{"formula": "HfTaRe intermetallic", "sg": "Imma, No. 74", "case": "(112) face", "xc": "r²SCAN", "surface energy [J/m2]": 3.09}
{"formula": "Nd2MnGa6", "sg": "Fm-3m", "xc": "r²SCAN", "volume [Å³/atom]": 19.4}
{"formula": "ScFe2 intermetallic", "sg": "Fd-3m, No. 227", "xc": "r2SCAN, for the best-conducting or the mean polarisation", "remark": "above a zero of ε1 at 0.58 eV that is too damped to count", "energy of the lowest plasmon for the best-conducting or the mean polarisation [eV]": 9.24}
{"formula": "Na5Au10Ga16 intermetallic", "sg": "P63/m, No. 176", "case": "(10-10) face", "xc": "r²SCAN", "surface energy [J/m2]": 0.74}
{"formula": "Sc2Ge2O7 (scandium pyrogermanate)", "sg": "Fd-3m, No. 227", "case": "(100) face", "xc": "r²SCAN", "remark": "perhaps lowered by a distortion", "surface energy [J/m2]": 2.08}
{"formula": "BiO2 (bismuth dioxide)", "sg": "C2/c, No. 15", "xc": "r²SCAN", "density [g/cm³]": 9.34, "energy above competing phases [meV/atom]": -1, "cohesive energy [eV/atom]": 3.75}
{"formula": "ZrGeO4", "sg": "I41/a", "xc": "Boltzmann equation in r2SCAN", "share of the lattice thermal conductivity that is tunnelling between modes at 300 K by the Boltzmann equation in r2SCAN [%]": 2.93, "ratio of the best direction's lattice thermal conductivity to the worst's at 300 K by the Boltzmann equation in r2SCAN": 1.59, "lattice thermal conductivity in its worst direction at 300 K by the Boltzmann equation in r2SCAN [W/(m K)]": 9.53, "mean width of the phonons, as a share of their frequency, in r2SCAN at 300 K [%]": 1.1, "mean lattice thermal conductivity at 300 K by the Boltzmann equation in r2SCAN [W/(m K)]": 13.27}
{"formula": "manganese cobalt silicide Mn3Co4Si", "sg": "I4/mmm, No. 139", "case": "j: 0.88, double counting: fixed, bands: r2scan, kelvin: 600", "xc": "r2SCAN+DMFT at 600 K with J = 0.88 eV and a fixed double counting, paramagnetic, with an assumed rate for phonons", "paramagnet's resistivity at 600 K by DMFT [μΩ cm]": 173, "paramagnet's Seebeck coefficient at 600 K by DMFT [μV/K]": 14}
{"formula": "barium tin sulfide BaSnS2", "sg": "P21/c, No. 14", "xc": "HSE", "calculated band gap [eV]": 2.33, "measured": "band gap = 2.4 eV (monoclinic)"}
{"formula": "NaSc2S3", "sg": "P63/mmc", "xc": "anisotropic Eliashberg theory in r2SCAN", "superconducting temperature by anisotropic Eliashberg theory in r2SCAN, with any correction for spin-orbit coupling [K]": 0.2}
{"formula": "ScNbNi2Pb2 intermetallic", "sg": "R3m, No. 160", "xc": "strained cells' levels (r2SCAN, without spin-orbit coupling)", "holes' deformation potential [eV]": 2.1}
{"formula": "Cu2ZnGeTe4", "sg": "I-4, No. 82", "xc": "r2SCAN+rVV10, with independent particles", "film's extinction coefficient k at 248 nm": 1.98, "film's refractive index n at 248 nm": 2.38}